formula; system; method; remark; reaction energy per molecule (from the uncoated surface and the gas, negative if favourable) [eV]
bare AlN(10-10); ordered monolayer of the thiol C11H22S (R-SH → RS* + H*, R = undec-10-enyl, H* on a surface anion), 3.24 molecules per nm², 1 per cell; BEEF-vdW on rev-vdW-DF2 geometries; not checked against measurements; -3.50